Computed values

- PdNi$_{4}$Ag in F-43m, No. 216: r²SCAN (remark: doubtful: a missing or small moment may come from starting with too little spin, or none) formation energy from the elements 0.15 eV/atom
- NaPb$_{3}$Ta$_{2}$O$_{9}$ in P-3m1, No. 164: MACE-MPA-0 (machine-learned potential) formation energy from the elements -2.08 eV/atom
- CaCu4P2 in P42/mnm: PBEsol formation energy from the elements -0.50 eV/atom
- Mn$_{2}$FeNi$_{3}$ in P4/mmm, No. 123: RPA@PBEsol (remark: doubtful: it includes the strain energy of another functional's geometry) formation energy from the elements 0.02 eV/atom
- Mg$_{2}$Zn$_{4}$SeTe$_{5}$ in P3m1, No. 156: HSE06 formation energy from the elements -0.77 eV/atom
- Au$_{6}$In$_{2}$Sb in C2/m, No. 12: SG4 (remark: doubtful: it includes the strain energy of another functional's geometry) formation energy from the elements -0.08 eV/atom
- Hf4CuAg3Ge8 in I-42m: r²SCAN formation energy from the elements -0.30 eV/atom
- Cs$_{2}$NbBr$_{4}$I$_{2}$ in I4/mmm, No. 139: SOGGA formation energy from the elements -1.36 eV/atom
- Ca$_{2}$Ir$_{4}$InGe$_{3}$ in P-4m2, No. 115: rev-vdW-DF2 (remark: doubtful: it includes the strain energy of another functional's geometry) formation energy from the elements -0.54 eV/atom
- TiNi$_{2}$Al$_{5}$ in I4/mmm, No. 139: BLYP formation energy from the elements -0.55 eV/atom
- CaMgC2N4 in R-3m: PET-OMat-S (machine-learned potential) formation energy from the elements -0.81 eV/atom
- NiAu$_{2}$ in Cmmm, No. 65, chemically ordered, Cmmm: SCAN formation energy from the elements 0.09 eV/atom
- SnZn$_{4}$Se$_{5}$ in I4/mmm, No. 139: PET-OMat-S (machine-learned potential) formation energy from the elements -0.37 eV/atom
- cytosine monohydrate (C$_{4}$H$_{7}$N$_{3}$O$_{2}$) in P2$_{1}$/c, No. 14: rMS-RPBEl (remark: doubtful: it includes the strain energy of another functional's geometry) formation energy from the elements -0.14 eV/atom
- Ta$_{2}$Co$_{2}$Al in P4/mbm, No. 127: PBEsol formation energy from the elements -0.32 eV/atom
- Y$_{4}$Sn$_{5}$Ge in C2/m, No. 12: PBEsol formation energy from the elements -0.70 eV/atom
- Zr$_{2}$SiC in P6$_{3}$/mmc, No. 194: LAK (remark: doubtful: it includes the strain energy of another functional's geometry) formation energy from the elements -0.77 eV/atom
- Cu$_{2}$HgSnS$_{2}$Te$_{2}$ in Fmm2, No. 42: r2SCAN+D3(BJ) formation energy from the elements -0.27 eV/atom
- LaYSi$_{2}$O$_{7}$ in C2/c, No. 15, ordered, space group C2, 33% unlike pairs: r²SCAN formation energy from the elements -3.50 eV/atom
- Ta5WRu6 in Immm: rev-vdW-DF2 (remark: doubtful: it includes the strain energy of another functional's geometry) formation energy from the elements -0.34 eV/atom
- Mo$_{2}$Re$_{2}$SSe$_{7}$ in Cm, No. 8: r2SCAN+rVV10 (remark: doubtful: it includes the strain energy of another functional's geometry) formation energy from the elements -0.52 eV/atom
- Sr$_{2}$ZrTaO$_{6}$ in Fm-3m, No. 225: PBEsol formation energy from the elements -3.14 eV/atom
- RbAsH$_{4}$ in C2, No. 5: PBEsol formation energy from the elements 0.02 eV/atom
- MgMoIr$_{2}$ in P4/mmm, No. 123: RPA@r2SCAN formation energy from the elements -0.33 eV/atom